DFT results

According to DFT (LDA), a N_i[0] center in NbWGeSi3 (P4mm) (24-atom cell, from the pure elements) (remark: doubtful: it includes the strain energy of another functional's geometry) has an E_form of 1.7 eV.